First-principles data

Task: estimate the r2SCAN meta-GGA result for Ca2Pt4InGe3 in P-4m2 (remark: metallic, and in good metals electrons carry most of the heat).
Answer: ratio of bulk to shear moduli (K/G) 6.12, longitudinal sound velocity 3.67 km/s, speed of sound (transverse waves) 1.34 km/s, mean acoustic wave velocity 1.53 km/s, Debye temperature 169 K and minimum lattice thermal conductivity κ_min 0.49 W/(m·K)